Computed values

Formula	Space group	Case	Method	Remark	EA (semi-local DFT) [eV]	Semilocal ionisation potential IP = E<sub>vac</sub> − E<sub>V</sub> [eV]
PbFCl-type strontium fluorobromide	-	(001) face	r2SCAN+rVV10	-	2.03	7.70
double perovskite cesium sodium scandium chloride	Fm-3m	(111) face	r2SCAN+rVV10	about 1.4 eV more on a face of like energy	1.72	6.12